| compound | method | formation enthalpy [eV/atom] | lab value |
|---|---|---|---|
| ilmenite-type NaMnCl₃ | HSE | -1.8 | formation enthalpy -214.5 kcal/mol (298 K, solution calorimetry) |